Simulation summary

Within HSE06, the carbon interstitial (C_i) in the vicinity of the SiO2–4H-SiC(1-100) interface (6.2 Å into 4H-SiC from interface 2, configuration with 1 C + 2 Si neighbours in the +2 state and 4 Si neighbours in the -2 state) (remark: one site in one model; this method missed its lab check) is found to have a thermodynamic charge-state transition energy (+2/+1) measured from the valence band top of 4H-SiC of 0.79 eV, an E_C − E(+2/+1) for 4H-SiC of 2.34 eV, a (+2/+1) charge transition level above the a-SiO2 VBM of 3.28 eV, a separation between the amorphous SiO2 conduction-band edge and the +2/+1 trap level, E_C − E_t of 4.19 eV, a thermodynamic charge-state transition energy (+1/0) measured from the valence band top of 4H-SiC of 1.52 eV and an E_C − E(+1/0) for 4H-SiC of 1.62 eV.